Ag3CuF6 [P2_1/c, no. 14] by r2SCAN shifted to the HSE06 gap -> theoretical E_onset − Eg 0.04 eV, direct optical absorption onset E_onset at 10 μm⁻¹ 1.66 eV, absorption coefficient at 589 nm from direct transitions 62 per μm, maximum theoretical PV efficiency for a 0.5-micrometer-thick absorber (direct absorption only) 29.1 %
BaLaPt8B2 [P6/mmm, no. 191] by r²SCAN -> optical dielectric constant (real part, 633 nm) -1.8, imaginary part of the dielectric function at 633 nm 24
C5H12N2S [C2/c, no. 15] by HSE06 -> theoretical band gap 4.2 eV
AuSi [Cmcm, no. 63] by r²SCAN -> R(450 nm) 49 %, R(550 nm) 47 %, R(633 nm) 43 %, R(650 nm) 44 %
Cu2ZrTe3 [P2_1/m, no. 11] by r2SCAN+rVV10 -> fraction of incident sunlight absorbed by an opaque specimen 63 %, T_lum (film thickness 10 nm) 34 %, hyperbolic window width 0.00 eV, average interband contribution to Im(ε) in the 800–2500 nm range 5.3
LaAg2Au2 [I4/mmm] by r²SCAN -> V/N 22 Å^3/atom
(H3O)(H2)Cl·2H2O [Cc, no. 9] by r2SCAN+rVV10 -> distance to the convex hull 10 meV per atom, cohesive energy (E_coh) 3.24 eV atom⁻¹, density ρ 1.21 g cm⁻³
Ba(AsF6)2 [P-1, no. 2] by r2SCAN+rVV10 -> first-order pressure coefficient of the electronic gap 26.1 meV/GPa, theoretical volume deformation potential of the band gap aV -0.64 eV, theoretical volume deformation potential of the minimum direct band gap -0.64 eV, K 24.6 GPa
LaCoSiN [P4/nmm] by r²SCAN -> optical dielectric constant (real part, 633 nm) 6.6, imaginary part of the dielectric function at 633 nm 8.6
LiNpSn2Cl8 [P-1] by r2SCAN+U -> number of 3p electrons per chlorine atom in filled states 5.5, occupied Cl 3p band centre relative to the VBM -3.10 eV
C24H24CoN6O4 [P-1, no. 2] by r2SCAN+rVV10 -> shear modulus G 9.1 GPa, E-modulus 23.8 GPa, Poisson's ratio ν 0.31, density ρ 1.69 g cm⁻³, K 15.8 GPa, universal anisotropy index A^U 5.1
Co2WGa [P4/mmm, no. 123] by r²SCAN -> Ga-site Vzz -1.43 ×10²¹ V/m², EFG asymmetry (Ga) 0.00, Ga NQCC (absolute value) 5.93 MHz, highest ν_NQR(Ga) 2.97 MHz
HfPt4Cu3 [I4/mmm] by r²SCAN -> number of 5d electrons per hafnium atom in filled states 2.9, occupied Hf 5d band centre relative to EF -3.88 eV, number of 5d electrons per platinum atom in filled states 9.0, occupied Pt 5d band centre relative to EF -3.53 eV, number of 3d electrons per copper atom in filled states 9.7, occupied Cu 3d band centre relative to EF -2.59 eV
CoCrPaO6 [P-1, no. 2] by r2SCAN+U -> distance to the convex hull 169 meV per atom, density ρ 6.59 g cm⁻³, ΔEf with SOC -2.417 eV atom⁻¹
C34H31NO2 [P1, no. 1] by r2SCAN + spin-orbit coupling -> energy separation of the spin-split valence bands 0.00 meV, CB spin splitting 0.00 meV
RbY(SeO4)2 [P-3m1, no. 164] by r²SCAN -> mean Bader effective charge QB of Rb 0.91 e, mean Bader effective charge QB of Y 2.38 e, mean Bader effective charge QB of Se 3.05 e, mean Bader effective charge QB of O -1.17 e
Pt2AuZn [P4/mmm, no. 123] by r²SCAN -> V/N 15 Å^3/atom
KBBr3 [P2_1/c, no. 14] by r2SCAN+rVV10 shifted to the HSE06 gap -> static refractive index n(0) 1.80, ε_inf 3.26, index of refraction at 589 nm 1.84, zero-frequency electronic birefringence Δn(0) 0.066, Δn at 589 nm 0.072, Abbe's number 37
Bi [Pmmn, no. 59] by r2SCAN+rVV10 -> theoretical band gap 0.0 eV [observed: Bi (phase not stated): band gap = 0.8 eV (monolayer, planar honeycomb bonded to SiC(0001), topologically nontrivial gap)]
La4YAs5 [I4/m] by r2SCAN+rVV10 -> shortest Y–As bond length 2.98 Å, shortest La–As bond length 3.04 Å
AcAuZn [P6_3/mmc, no. 194] by r²SCAN -> DOS at the Fermi level (SOC included) 0.62 per eV per atom
Cu2AuSi [Pnma, no. 62] by r²SCAN -> shortest Cu–Si bond length 2.38 Å, shortest Au–Si bond length 2.46 Å
La6SbP2S3 [C2/m, no. 12] by r2SCAN+rVV10 -> L* 57, a* -6, CIE 1976 b* coordinate -5, metric chroma C*ab 8
Pd5GaSi [P4/mmm, no. 123] by r²SCAN -> resistivity–mean free path product along the worst axis 15.4 ×10⁻¹⁶ Ω m²